Calculated properties

When a neutral S-on-Se antisite (site 5 of 5) in a sheet of TiSn4S5Se5 (30-atom cell, from the pure elements) is calculated with r²SCAN+D3(BJ)-ATM, the energy of formation is -0.30 eV. We ran hybrid DFT (HSE06) on a neutral Y vacancy in Y2Au2In (space group P4/mbm) (30-atom cell, from the pure elements) (remark: doubtful: it includes the strain energy of another functional's geometry) and found that its energy of formation is 3.28 eV. When neutral H in an interstitial position in ZrIr₇ (space group Fm-3m) (32-atom cell, Ir-rich growth conditions) is calculated with optB88-vdW (remark: doubtful: it includes the strain energy of another functional's geometry), the energy of formation is 0.98 eV. When a neutral Al vacancy (site 3 of 4) in Ga4Al4AsSb7 (space group P1) (32-atom cell, from the pure elements) is calculated with DFT (r2SCAN) (remark: doubtful), the energy of formation is 2.77 eV. When a neutral Cd interstitial in MgCdS₂ (space group Pmc2₁) (32-atom supercell, referenced to the pure elements) is calculated with DFT-LDA (remark: doubtful: it includes the strain energy of another functional's geometry), the energy of formation is 2.15 eV. When a neutral vacant Mo site (site 1 of 3) in Mo₅RuIrAl (space group Pmm2) (32-atom supercell, referenced to the pure elements) is calculated with hybrid DFT (HSE06) (remark: doubtful: it includes the strain energy of another functional's geometry), the energy of formation is 3.42 eV. We ran r²SCAN+rVV10 on a neutral I antisite on the Cl site in KICl₂ (space group R-3m) (28-atom supercell, referenced to the pure elements) (remark: doubtful: it includes the strain energy of another functional's geometry) and found that its energy of formation is 0.45 eV. We ran hybrid DFT (HSE06) on a neutral As antisite on the Sb site in In₇As₅Sb₂ (space group I-4m2) (28-atom supercell, referenced to the pure elements) (remark: doubtful: it includes the strain energy of another functional's geometry) and found that its energy of formation is -0.32 eV.